DFT results

1. Pd3Pt2Ag3 (space group Amm2): EAM (force field) average volume per atom 15.3 A^3/atom
2. Sn3PbSe2Te2 (space group Fmm2): r2SCAN+rVV10+SOC average volume per atom 30.5 A^3/atom
3. Mg2ZnHgTe4 (space group Pm): PET-OMAD-S+D3(BJ) (machine-learned potential) average volume per atom 31.0 A^3/atom
4. Ta4TiV3Fe4 (space group P2/m): PET-OMat-S (machine-learned potential) average volume per atom 14.2 A^3/atom
5. TaNbS4 (space group P2/m): rVV10 average volume per atom 20.4 A^3/atom
6. Mg4IrRhGe2 (space group P-6m2): PET-OMat-S (machine-learned potential) average volume per atom 17.7 A^3/atom
7. In12C2PN3 (space group P1): r2SCAN meta-GGA average volume per atom 18.4 A^3/atom
8. scandium(III) selenide (space group P-3m1): SCAN+rVV10 average volume per atom 24.6 A^3/atom